Computed values

Calculations on the band of the Si-O stretch of OH bonded to Si (mixed with the motion of the slab's own bonds; the lower in wavenumber of 2 such; one mode per cell) at the reacting site before the step O-H* + SiMe3Cl → O-SiMe2Cl* + CH4 on a-SiO2 with 4.1 surface OH sites per nm² (1.5 nm² cell) with r2SCAN+rVV10 (remark: one small patch, and a learned potential made the glass; less sure, as it couples to atoms that were held) yield a fraction of the band's vibrational character from the assigned motion of 76 %.